Calculated properties

Calculations on Ti2Fe2CoRhAl2 (space group P-4m2, #115) with r2SCAN yield a quadrupole coupling size (Co) of 5.87 MHz, a highest NQR line (Co) of 1.26 MHz, a field gradient Vzz (Rh) of 1.04 ×10²¹ V/m², a field gradient's asymmetry (Rh) of 0.00, a field gradient Vzz (Al) of 0.22 ×10²¹ V/m² and a field gradient's asymmetry (Al) of 0.97. With r2SCAN, we obtain for CaZn4 (space group I4/mmm, #139) a quadrupole coupling size (Zn) of 9.28 MHz and a highest NQR line (Zn) of 2.69 MHz. Calculations on Rb3IBrF (space group C2/m) with r2SCAN+rVV10 yield a quadrupole coupling size (Br) of 6.84 MHz, a highest NQR line (Br) of 3.80 MHz, a field gradient Vzz (F) of 0.49 ×10²¹ V/m² and a field gradient's asymmetry (F) of 0.88. With r2SCAN, we obtain for LiCuPa2S5 (space group Cmc21, #36) a quadrupole coupling size (Cu) of 14.2 MHz and a highest NQR line (Cu) of 7.54 MHz. Calculations on LaCeCu2O2Se2 (space group P4mm) with r2SCAN yield a quadrupole coupling size (Cu) of 1.65 MHz, a highest NQR line (Cu) of 0.828 MHz, a field gradient Vzz (O) of 0.71 ×10²¹ V/m², a field gradient's asymmetry (O) of 0.24, a quadrupole coupling size (O) of 0.440 MHz and a highest NQR line (O) of 0.131 MHz. With r2SCAN, we obtain for Mg2Pd8Sb (space group Immm, #71) a quadrupole coupling size (Sb) of 159 MHz and a highest NQR line (Sb) of 45.6 MHz. Calculations on ZrV6Sn6 (space group P6/mmm, #191) with r2SCAN yield a quadrupole coupling size (V) of 7.00 MHz and a highest NQR line (V) of 1.44 MHz. Calculations on LaNiRhZn (space group R3m, #160) with r2SCAN yield a quadrupole coupling size (Zn) of 26.2 MHz and a highest NQR line (Zn) of 7.85 MHz. Calculations on ordered CuIn0.5Al0.5Te2 (space group I-4, #82) with r2SCAN+rVV10 yield a quadrupole coupling size (Al) of 0.836 MHz, a highest NQR line (Al) of 0.251 MHz, a field gradient Vzz (Te) of -21.7 ×10²¹ V/m² and a field gradient's asymmetry (Te) of 0.75. With r2SCAN, we obtain for LiAlSi2O6 (space group C2/c) a quadrupole coupling size (Al) of 2.69 MHz, a highest NQR line (Al) of 0.717 MHz, a field gradient Vzz (Si) of -2.77 ×10²¹ V/m² and a field gradient's asymmetry (Si) of 0.29. With r2SCAN+rVV10, we obtain for C12H8MoN2O4Zn (space group P21/m, #11) a quadrupole coupling size (Mo) of 0.445 MHz and a highest NQR line (Mo) of 0.122 MHz. With r2SCAN, we obtain for ZrRuAl (space group Pnma) a quadrupole coupling size (Ru) of 101 MHz, a highest NQR line (Ru) of 28.8 MHz, a field gradient Vzz (Al) of -1.64 ×10²¹ V/m², a field gradient's asymmetry (Al) of 0.68, a quadrupole coupling size (Al) of 5.81 MHz and a highest NQR line (Al) of 1.62 MHz. Calculations on HfZr2As3 (space group Immm, #71) with r2SCAN yield a quadrupole coupling size (Zr) of 2.98 MHz and a highest NQR line (Zr) of 0.893 MHz. With r2SCAN+U, we obtain for La2MnFeO6 (space group P-1) a quadrupole coupling size (Mn) of 6.15 MHz, a highest NQR line (Mn) of 1.80 MHz, a field gradient Vzz (Fe) of 16.2 ×10²¹ V/m² and a field gradient's asymmetry (Fe) of 0.54. Calculations on CuMnTe4 (space group P2/m, #10) with r2SCAN+rVV10 yield a quadrupole coupling size (Mn) of 6.18 MHz and a highest NQR line (Mn) of 1.64 MHz. Calculations on Cs2Li2BaBr6 (space group C2/m, #12) with r2SCAN+rVV10 yield a quadrupole coupling size (Li) of 0.227 MHz, a highest NQR line (Li) of 0.114 MHz, a field gradient Vzz (Ba) of -6.53 ×10²¹ V/m², a field gradient's asymmetry (Ba) of 0.27, a quadrupole coupling size (Ba) of 37.3 MHz and a highest NQR line (Ba) of 18.9 MHz. With r2SCAN+rVV10, we obtain for ordered Ba2AsBr0.75Cl0.25 (space group R-3m, #166) a quadrupole coupling size (Cl) of 2.15 MHz and a highest NQR line (Cl) of 1.08 MHz. With r2SCAN, we obtain for TiV4Al (space group Cmmm) a quadrupole coupling size (Al) of 1.48 MHz and a highest NQR line (Al) of 0.442 MHz. Calculations on YPSe3S (space group P-1, #2) with r2SCAN+rVV10 yield a quadrupole coupling size (S) of 30.4 MHz and a highest NQR line (S) of 15.2 MHz. Calculations on RbVO(SO4)2 (space group P212121) with r2SCAN yield a quadrupole coupling size (V) of 3.50 MHz and a highest NQR line (V) of 0.678 MHz. Calculations on Ba2LaGaSe5 (space group Cmc21, #36) with r2SCAN+rVV10 yield a quadrupole coupling size (Ga) of 21.9 MHz and a highest NQR line (Ga) of 11.0 MHz. With r2SCAN+rVV10, we obtain for ordered KI0.375Br0.5Cl0.125 (space group R-3m, #166) a quadrupole coupling size (Cl) of 1.71 MHz and a highest NQR line (Cl) of 0.853 MHz. Calculations on CsGa(SeO4)2 (space group C2/m, #12) with r2SCAN yield a quadrupole coupling size (Ga) of 5.83 MHz, a highest NQR line (Ga) of 3.02 MHz, a field gradient Vzz (Se) of -5.68 ×10²¹ V/m² and a field gradient's asymmetry (Se) of 0.34. Calculations on ordered YSe0.5S0.5 (space group R-3m, #166) with r2SCAN yield a quadrupole coupling size (S) of 0.500 MHz and a highest NQR line (S) of 0.250 MHz.